## orthorhombic CuMg(OH)3 (space group P212121, No. 19), (101) facet
r²SCAN+U+rVV10 results
γ_surf: 0.66 J/m²

## cubic intermetallic Fe3Pt (space group Pm-3n, No. 223), (210) facet
r²SCAN+rVV10 results
γ_surf: 2.56 J/m²

## Ag5Pb3Zn8In(AsO4)12 (space group C2), (010) surface
r2SCAN results
remark: may be polar
γ_surf: 0.71 J/m²

## rhombohedral potassium bismuth oxide K6Bi2O (space group R-3, No. 148), (11-23) facet
r²SCAN+rVV10 results
remark: may be polar
γ_surf: 0.31 J/m²